Simulation summary

DFT-PBE run on TaNbN2 (Imm2), 3 + 3 superlattice finished: average distance d_avg from Ta to the 6 nearest atoms = 2.235 Å
DFT (r2SCAN) run on ScGaIn2O6 (P-6m2), 1 + 1 superlattice finished: theoretical energy gap = 2.48 eV
r2SCAN+rVV10 run on VSe2 (P-3m1) (remark: not the ground state; doubtful: it includes the strain energy of another functional's geometry) finished: heat of formation = -0.81 eV per atom
DFT-PBEsol run on C15 HfNi₂ (Fd-3m, no. 227) (remark: doubtful: it includes the strain energy of another functional's geometry) finished: heat of formation = -0.49 eV per atom